We ran r2SCAN meta-GGA on an In atom (with a share of the trapped electrons; neighbours O at 2.13, 2.14, 2.16, 2.32 and 2.38 Å; nearest metal In at 2.95 Å; 2.51 Å from the defect) at interstitial H (charge -1; as a hydroxyl; nearest metals In at 2.5 Å, Zn at 2.6 Å, In at 2.6 Å, Ga at 2.8 Å and Zn at 2.8 Å) in InGaZnO<sub>4</sub> (amorphous, quench rate = 3 K/ps) (remark: a learned potential made the glass; it may ionize in a larger cell; metals trap two of the electrons, and in HSE06 such forms are almost never as stable as charge +1) and found that its change in atomic-sphere s occupancy Δn<sub>s</sub> (same atom, with the defect minus without) is 0.06.